Simulation summary

Formula & Symmetry & System & Theory & Remark & Result \\
\hline
CuMgPd$_{2}$ & I4/mmm & (101) surface plane & r²SCAN & - & surface energy γ 1.63 J m⁻² \\
alpha-La$_{2}$S$_{3}$ & - & (101) surface plane & r²SCAN & on (101), next to La and S & dissociative chemisorption energy of H$_{2}$ with fragments on neighbouring sites at the r²SCAN level -0.24 eV \\
Fe$_{8}$TaZr$_{3}$ & P3m1 & - & r²SCAN & - & formation energy per atom -0.15 eV atom⁻¹ \\
Cu2Sb-type MnAlGe & P4/nmm & - & r²SCAN & - & lowest antisite pair formation energy 0.58 eV \\